Y12ScC7 (R-3) | DFT (r2SCAN) | ρλ along the worst axis 68.3 ×10⁻¹⁶ Ω m² | transport spin polarization -17 %
CrTa2YC4 (Cmcm, no. 63) | r2SCAN + SOC | m_orb(Y) for M ∥ a -0.001 μB | m_orb(Cr) for M ∥ a -0.005 μB | m_orb(Y) for M ∥ b -0.002 μB | m_orb(Cr) for M ∥ b 0.000 μB
CuIrCa3 (Pmmn, no. 59) | DFT (r2SCAN) | real permittivity ε′ at 633 nm -1.1 | dielectric loss factor ε″ at 633 nm wavelength 12
HfSc2Se4 (C2/m, no. 12) | DFT (r2SCAN) | dip position in the reflection spectrum 580 nm | reflectance at the local minimum of the reflection spectrum 16 %
Rh5VZr2 (Pbam, no. 55) | DFT (r2SCAN) | zirconium electric field gradient (Vzz) -0.92 ×10²¹ V/m² | EFG asymmetry (Zr) 0.82 | Zr quadrupolar coupling magnitude 3.91 MHz | highest NQR transition frequency for Zr 1.07 MHz | vanadium electric field gradient (Vzz) -2.64 ×10²¹ V/m² | EFG asymmetry (V) 0.94
AuAgCa4N (Cmcm, no. 63) | DFT (r2SCAN) | silver electric field gradient (Vzz) 3.25 ×10²¹ V/m² | EFG asymmetry (Ag) 0.11 | nitrogen electric field gradient (Vzz) 1.14 ×10²¹ V/m² | EFG asymmetry (N) 0.02 | N quadrupolar coupling magnitude 0.561 MHz | highest NQR transition frequency for N 0.423 MHz
CoMgP4O12 (C2/c, no. 15) | r2SCAN+U | Co quadrupolar coupling magnitude 91.7 MHz | highest NQR transition frequency for Co 18.1 MHz
Al4Ni2ScY (Amm2, no. 38) | DFT (r2SCAN) | volume-specific absorption cross-section σ_abs/V of a small sphere in H₂O (400–700 nm) 18 μm²/μm³ | volume-specific absorption cross-section σ_abs/V of a small sphere in H₂O (700–1350 nm) 4.8 μm²/μm³
Cd2MgI6 (C2/m, no. 12) | r2SCAN+rVV10 | calculated smallest direct band-gap energy Eg,dir 2.79 eV | calculated SOC-corrected band gap 2.40 eV
Y4GaTe2Se (P2/m) | r2SCAN+rVV10 | R(450 nm) 28 % | R(550 nm) 30 % | R(633 nm) 34 % | R(650 nm) 35 %
Ag3YF7 (Cm, no. 8) | DFT (r2SCAN) | plasma energy 0.42 eV | root-mean-square Fermi velocity 0.54 ×10⁵ m/s | electrical resistivity times electron MFP 164 ×10⁻¹⁶ Ω m² | minimum unscreened plasma frequency 0.22 eV | plasma frequency along the direction where it is highest 0.57 eV | product of resistivity and electron mean free path along the most favourable axis 102 ×10⁻¹⁶ Ω m²
NpV2O6 (C2/m) | r2SCAN+U | volume per atom 11.7 Å³ per atom
MgSr2RaSi2O8 (P-3m1, no. 164) | DFT (r2SCAN) | radium electric field gradient (Vzz) -29.1 ×10²¹ V/m² | EFG asymmetry (Ra) 0.00 | strontium electric field gradient (Vzz) -3.18 ×10²¹ V/m² | EFG asymmetry (Sr) 0.00 | Sr quadrupolar coupling magnitude 23.5 MHz | highest NQR transition frequency for Sr 3.91 MHz
Cr3CAs (Cmcm, no. 63) | DFT (r2SCAN) | fractional change in magnetic moment per fractional change in volume 1.53 | bulk modulus under hydrostatic loading 107 GPa
NbRhSr4O8 (Cmmm, no. 65) | DFT (r2SCAN) | K0 141 GPa
ZrAl2Ba3O8 (P-3m1, no. 164) | DFT (r2SCAN) | Zr quadrupolar coupling magnitude 9.02 MHz | highest NQR transition frequency for Zr 2.71 MHz